Computed values

1. Cu2MnCl4 [Cmmm]: r2SCAN+U shifted to the HSE06 gap real part of the refractive index for E ∥ a at 589 nm 1.97, index of refraction for b-polarized light (589 nm) 2.01, refractive index at 589 nm for light polarized along c 2.00
2. CrMgF5 [P2_1/c, no. 14]: hybrid DFT (HSE06) calculated minimum direct band gap 4.90 eV
3. Ni4MgP3 [P4/mmm, no. 123]: DFT (r2SCAN) ρλ figure of merit along the worst transport axis 14.8 ×10⁻¹⁶ Ω m²
4. Sn2AuPd3 [Pmc2_1, no. 26]: DFT (r2SCAN) calculated band gap including spin-orbit coupling 0.00 eV
5. AuFr4Cl3 [Cmmm, no. 65]: r2SCAN+rVV10 electron mass parallel to the c-axis 0.44 m₀, electron effective mass along the a axis 0.47 m₀, electron effective mass me* along the b direction 1.6 m₀
6. HfZrCTe [R3m]: DFT (r2SCAN) lightness in the CIE L*a*b* color space 70, CIELAB a* 2, CIELAB b* 4, C*ab 5
7. Zr4MnFe3 [P4/mmm]: DFT (r2SCAN) d ln μ/d ln V of the magnetic moment μ 2.31, bulk modulus 90.6 GPa
8. GaGeSe3 [P-31m, no. 162]: r2SCAN+rVV10 shifted to the HSE06 gap calculated offset of the absorption onset above the band gap 0.58 eV, energy at which direct absorption first reaches 10 per micrometre 2.34 eV, 589 nm absorption coefficient due to k-conserving transitions 2.9 per μm, ideal solar cell efficiency η (thickness L = 0.5 μm, direct absorption) 16.5 %